Calculated properties

Q: What does r2SCAN+rVV10 give for Mo3WS5Se3 (space group P3m1)?
A: The calculated Eg^dir is 1.504 eV.

Task: estimate the r2SCAN result for Ga₆P₅As (space group P3m1) (-1% biaxial strain in the (0001) plane).
Answer: calculated band gap 1.4 eV

Task: estimate the PBE result for InGa2AlS6 (space group R3).
Answer: calculated Eg^dir 0.891 eV

Task: estimate the r2SCAN+D3(BJ)-ATM result for WTiO₄ (space group Cmmm) (+1.5% shear strain between [010] and [100]).
Answer: density of states N(E) averaged over approximately EF ± 0.2 eV 0.578 states/eV per atom

Q: What does PBE give for NbV₄Cu₄P₄ (space group I4/m)?
A: The ΔHf is -0.5 eV/atom.

Task: estimate the PBE result for RuCo2PdSi8 (space group P4/mmm) (at 8 GPa).
Answer: lattice parameter a 3.736 Å, unit-cell parameter c 11.64 Å, mass per unit volume 5.620 g/cm3, average nearest-neighbor distance 2.310 Å, minimum first-shell distance around Si 2.264 Å and longest Si–neighbour distance in the first coordination sphere 2.642 Å

Q: What does PBE0@PBE give for YAl3N4 (space group P3m1)?
A: The calculated band gap is 4.1 eV.

Q: What does r2SCAN give for RbV2O5 (space group Pmmn)?
A: The volume is 16 Å3/atom.

Q: What does PBEsol give for a sheet of CoO₂ (+3.2% uniaxial strain in its plane, at right angles to a shortest lattice vector)?
A: The net magnetization is 0.3 μB per atom.

Task: estimate the RPBE+U result for a sheet of CrOCl (+2.4% biaxial strain in its plane).
Answer: net magnetization 1.0 μB per atom

Q: What does PBE give for TiMoS3Se (space group P3m1) (-1.5% uniaxial strain along [11-20], other dimensions held)?
A: The calculated band gap is 0.0 eV.

Task: estimate the PBEsol result for MgCo₃O₄ (space group P2/m) (-1.2% uniaxial strain along [010]).
Answer: net magnetization 0.0 μB per atom